Calculated properties

Task: estimate the r2SCAN+rVV10 result for W(110) slab, initially bare, with F surface coverage of 21.2 atoms per square nanometre (0.85 nm² cell) (remark: a rebuilt layer, which a real surface needn't reach; from a provisional projection).
Answer: mean ICOHP for F-W pairs where the added F binds to 2 W -3.14 eV and average covalent bond order ICOBI between F and W for newly added F bonded to 2 W 0.33